Simulation summary

[HSE06] Cs2TeCl4Br2 (space group I4/mmm), (100) surface, 15.1 Å film: conduction band minimum below the vacuum level = 3.54 eV
[vdW-DF2] MgMn2Cl6 (space group C2/m), 2D slab, layer number N = 1 (remark: not the ground state): conduction band minimum below the vacuum level = 5.24 eV
[HSEsol] InGa2P2Sb (space group Imm2), (100)-oriented surface, 8.1 Å thick film: conduction band minimum below the vacuum level = 3.82 eV
[HISS] ZnInPS (space group R3m), (11-20)-oriented surface, 12.0 Å thick film: conduction band minimum below the vacuum level = 3.57 eV
[PBEsol] CdHgZn3Te5 (space group Cm), (010) surface, 6.6 Å film: conduction band minimum below the vacuum level = 3.67 eV
[PBEsol] Cd3SSe2 (space group Cc), (010)-oriented surface, 6.4 Å thick film: conduction band minimum below the vacuum level = 4.15 eV
[PBEsol] Cs3Rb2I5 (space group C2/m), (100) surface, 15.3 Å film: conduction band minimum below the vacuum level = 1.84 eV
[PBEsol] ordered Cd0.5Zn0.5S (space group Pmc21), (010)-oriented surface, 6.9 Å thick film: conduction band minimum below the vacuum level = 3.91 eV
[r2SCAN] potassium manganese trifluoride (KMnF3), (100)-oriented film, t ≈ 9 Å, outermost F atoms replaced with Br: conduction band minimum below the vacuum level = 3.47 eV
[r2SCAN] BaMgS2 (space group Pmmn), (010)-oriented surface, 12.5 Å thick film: conduction band minimum below the vacuum level = 2.34 eV
[LDA] ScAgP2Se6 (space group P-31c), 2D slab, 4-layer stack (remark: doubtful: the cell may not be fully relaxed): conduction band minimum below the vacuum level = 4.19 eV
[LAK] In3PAs2 (space group Imm2), (100)-oriented surface, 8.5 Å thick film: conduction band minimum below the vacuum level = 3.84 eV